{"formula": "Mo2ZnMgN4", "sg": "#164", "xc": "r²SCAN", "shear modulus μ [GPa]": 134, "elastic modulus (E) [GPa]": 344, "Poisson's ratio σ": 0.28, "mass density [g/cm3]": 7.11, "bulk modulus (K) [GPa]": 264, "universal anisotropy index A^U": 1.8}
{"formula": "calcium fluorosilicate", "sg": "#225", "observed": "CaSiF6 (phase not stated): density 2.66 g/cm³ (291 K)", "xc": "r²SCAN", "shear modulus μ [GPa]": 29.0, "elastic modulus (E) [GPa]": 76.5, "Poisson's ratio σ": 0.32, "mass density [g/cm3]": 2.49, "bulk modulus (K) [GPa]": 70.0, "universal anisotropy index A^U": 6.4}
{"formula": "VAsTe4", "sg": "#12", "xc": "r2SCAN+rVV10", "shear modulus μ [GPa]": 14.2, "elastic modulus (E) [GPa]": 37.0, "Poisson's ratio σ": 0.30, "mass density [g/cm3]": 6.26, "bulk modulus (K) [GPa]": 26.1, "universal anisotropy index A^U": 6.5}
{"formula": "SnMnGeO6", "sg": "#102", "xc": "r2SCAN+U", "shear modulus μ [GPa]": 122, "elastic modulus (E) [GPa]": 311, "Poisson's ratio σ": 0.28, "mass density [g/cm3]": 6.19, "bulk modulus (K) [GPa]": 228, "universal anisotropy index A^U": 1.4}
{"formula": "InBa4SbO8", "sg": "#65", "xc": "r²SCAN", "shear modulus μ [GPa]": 51.7, "elastic modulus (E) [GPa]": 133, "Poisson's ratio σ": 0.29, "mass density [g/cm3]": 6.54, "bulk modulus (K) [GPa]": 105, "universal anisotropy index A^U": 0.16}
{"formula": "PdRb2I2Br4", "sg": "#139", "xc": "r2SCAN+rVV10", "shear modulus μ [GPa]": 6.6, "elastic modulus (E) [GPa]": 17.8, "Poisson's ratio σ": 0.35, "mass density [g/cm3]": 4.70, "bulk modulus (K) [GPa]": 19.0, "universal anisotropy index A^U": 14}
{"formula": "TiBi3Ag3Se8", "sg": "#166", "xc": "r2SCAN+rVV10", "shear modulus μ [GPa]": 22.1, "elastic modulus (E) [GPa]": 58.7, "Poisson's ratio σ": 0.33, "mass density [g/cm3]": 7.18, "bulk modulus (K) [GPa]": 56.8, "universal anisotropy index A^U": 0.91}
{"formula": "Pd4LaSb", "sg": "#65", "xc": "r²SCAN", "shear modulus μ [GPa]": 38.9, "elastic modulus (E) [GPa]": 106, "Poisson's ratio σ": 0.36, "mass density [g/cm3]": 9.75, "bulk modulus (K) [GPa]": 128, "universal anisotropy index A^U": 0.47}
{"formula": "Ti2Au2C", "sg": "R-3m", "xc": "r²SCAN", "shear modulus μ [GPa]": 64.4, "elastic modulus (E) [GPa]": 170, "Poisson's ratio σ": 0.32, "mass density [g/cm3]": 11.3, "bulk modulus (K) [GPa]": 156, "universal anisotropy index A^U": 0.26}
{"formula": "Ca4Bi2O", "sg": "P21/m", "xc": "r2SCAN+rVV10", "shear modulus μ [GPa]": 21.1, "elastic modulus (E) [GPa]": 52.3, "Poisson's ratio σ": 0.24, "mass density [g/cm3]": 4.92, "bulk modulus (K) [GPa]": 31.6, "universal anisotropy index A^U": 1.2}
{"formula": "C14H11BrO2S", "sg": "P21", "xc": "r2SCAN+rVV10", "shear modulus μ [GPa]": 5.5, "elastic modulus (E) [GPa]": 14.7, "Poisson's ratio σ": 0.32, "mass density [g/cm3]": 1.78, "bulk modulus (K) [GPa]": 12.9, "universal anisotropy index A^U": 2.2}
{"formula": "InAuAgPd", "sg": "#119", "xc": "r²SCAN", "shear modulus μ [GPa]": 23.9, "elastic modulus (E) [GPa]": 67.4, "Poisson's ratio σ": 0.41, "mass density [g/cm3]": 12.6, "bulk modulus (K) [GPa]": 129, "universal anisotropy index A^U": 4.0}
{"formula": "Au2AgPtLa4", "sg": "#166", "xc": "r²SCAN", "shear modulus μ [GPa]": 12.3, "elastic modulus (E) [GPa]": 34.9, "Poisson's ratio σ": 0.42, "mass density [g/cm3]": 9.84, "bulk modulus (K) [GPa]": 71.1, "universal anisotropy index A^U": 1.6}
{"formula": "C22H26F4I2N4O2", "sg": "#2", "xc": "r2SCAN+rVV10", "shear modulus μ [GPa]": 6.4, "elastic modulus (E) [GPa]": 16.6, "Poisson's ratio σ": 0.30, "mass density [g/cm3]": 2.01, "bulk modulus (K) [GPa]": 13.1, "universal anisotropy index A^U": 4.5}
{"formula": "Sn2Al4Y3", "sg": "#189", "xc": "r²SCAN", "shear modulus μ [GPa]": 42.3, "elastic modulus (E) [GPa]": 107, "Poisson's ratio σ": 0.26, "mass density [g/cm3]": 5.03, "bulk modulus (K) [GPa]": 74.5, "universal anisotropy index A^U": 0.24}
{"formula": "IrZr6As2", "sg": "#189", "xc": "r²SCAN", "shear modulus μ [GPa]": 68.6, "elastic modulus (E) [GPa]": 176, "Poisson's ratio σ": 0.28, "mass density [g/cm3]": 8.18, "bulk modulus (K) [GPa]": 135, "universal anisotropy index A^U": 0.18}
{"formula": "NbRu2Ge", "sg": "#139", "xc": "r²SCAN", "shear modulus μ [GPa]": 82.9, "elastic modulus (E) [GPa]": 224, "Poisson's ratio σ": 0.35, "mass density [g/cm3]": 10.4, "bulk modulus (K) [GPa]": 250, "universal anisotropy index A^U": 0.82}
{"formula": "NiNb2Se2S4", "sg": "#12", "xc": "r2SCAN+rVV10", "shear modulus μ [GPa]": 23.8, "elastic modulus (E) [GPa]": 60.8, "Poisson's ratio σ": 0.28, "mass density [g/cm3]": 4.94, "bulk modulus (K) [GPa]": 33.9, "universal anisotropy index A^U": 5.7}
{"formula": "GaRh5Mg6", "sg": "#71", "xc": "r²SCAN", "shear modulus μ [GPa]": 53.9, "elastic modulus (E) [GPa]": 140, "Poisson's ratio σ": 0.30, "mass density [g/cm3]": 6.71, "bulk modulus (K) [GPa]": 116, "universal anisotropy index A^U": 1.4}
{"formula": "CaGeB2O6", "sg": "#15", "xc": "r²SCAN", "shear modulus μ [GPa]": 66.7, "elastic modulus (E) [GPa]": 172, "Poisson's ratio σ": 0.29, "mass density [g/cm3]": 3.76, "bulk modulus (K) [GPa]": 124, "universal anisotropy index A^U": 1.6}
{"formula": "Zn2AuRh", "sg": "#123", "xc": "r²SCAN", "shear modulus μ [GPa]": 67.9, "elastic modulus (E) [GPa]": 180, "Poisson's ratio σ": 0.32, "mass density [g/cm3]": 12.5, "bulk modulus (K) [GPa]": 169, "universal anisotropy index A^U": 0.58}
{"formula": "InAl8", "sg": "I4/mmm", "xc": "r²SCAN", "shear modulus μ [GPa]": 28.2, "elastic modulus (E) [GPa]": 76.0, "Poisson's ratio σ": 0.35, "mass density [g/cm3]": 3.59, "bulk modulus (K) [GPa]": 82.7, "universal anisotropy index A^U": 0.14}
{"formula": "InNbFe2", "sg": "#123", "xc": "r²SCAN", "shear modulus μ [GPa]": 72.7, "elastic modulus (E) [GPa]": 185, "Poisson's ratio σ": 0.27, "mass density [g/cm3]": 8.63, "bulk modulus (K) [GPa]": 134, "universal anisotropy index A^U": 1.1}
{"formula": "AlCu2SeS2", "sg": "#9", "xc": "r²SCAN", "shear modulus μ [GPa]": 27.9, "elastic modulus (E) [GPa]": 75.1, "Poisson's ratio σ": 0.34, "mass density [g/cm3]": 4.31, "bulk modulus (K) [GPa]": 80.7, "universal anisotropy index A^U": 1.0}
{"formula": "PtRh2Fe5", "sg": "#139", "xc": "r²SCAN", "shear modulus μ [GPa]": 76.2, "elastic modulus (E) [GPa]": 203, "Poisson's ratio σ": 0.33, "mass density [g/cm3]": 10.7, "bulk modulus (K) [GPa]": 202, "universal anisotropy index A^U": 1.1}
{"formula": "RuAgF5", "sg": "#15", "xc": "r²SCAN", "shear modulus μ [GPa]": 12.1, "elastic modulus (E) [GPa]": 31.0, "Poisson's ratio σ": 0.28, "mass density [g/cm3]": 4.49, "bulk modulus (K) [GPa]": 16.4, "universal anisotropy index A^U": 3.4}
{"formula": "La5Sb4P", "sg": "#139", "xc": "r2SCAN+rVV10", "shear modulus μ [GPa]": 35.3, "elastic modulus (E) [GPa]": 88.4, "Poisson's ratio σ": 0.25, "mass density [g/cm3]": 6.02, "bulk modulus (K) [GPa]": 59.7, "universal anisotropy index A^U": 1.3}
{"formula": "AlCu2IrSc4", "sg": "#166", "xc": "r²SCAN", "shear modulus μ [GPa]": 47.4, "elastic modulus (E) [GPa]": 124, "Poisson's ratio σ": 0.30, "mass density [g/cm3]": 6.22, "bulk modulus (K) [GPa]": 106, "universal anisotropy index A^U": 0.54}
{"formula": "K2As3", "sg": "#69", "xc": "r2SCAN+rVV10", "shear modulus μ [GPa]": 9.3, "elastic modulus (E) [GPa]": 23.9, "Poisson's ratio σ": 0.28, "mass density [g/cm3]": 3.27, "bulk modulus (K) [GPa]": 17.1, "universal anisotropy index A^U": 0.75}
{"formula": "Ti2WAu", "sg": "P4/mmm", "xc": "r²SCAN", "shear modulus μ [GPa]": 54.5, "elastic modulus (E) [GPa]": 148, "Poisson's ratio σ": 0.36, "mass density [g/cm3]": 12.1, "bulk modulus (K) [GPa]": 176, "universal anisotropy index A^U": 0.05}
{"formula": "Ag4SrSi2", "sg": "#65", "xc": "r²SCAN", "shear modulus μ [GPa]": 35.7, "elastic modulus (E) [GPa]": 93.5, "Poisson's ratio σ": 0.31, "mass density [g/cm3]": 7.04, "bulk modulus (K) [GPa]": 81.4, "universal anisotropy index A^U": 0.82}
{"formula": "CsYZnSe3", "sg": "Cmcm", "observed": "density 4.864 g/cm³ (orthorhombic, single crystal, 153 K, X-ray density)", "xc": "r2SCAN+rVV10", "shear modulus μ [GPa]": 19.2, "elastic modulus (E) [GPa]": 47.2, "Poisson's ratio σ": 0.23, "mass density [g/cm3]": 4.90, "bulk modulus (K) [GPa]": 27.7, "universal anisotropy index A^U": 1.1}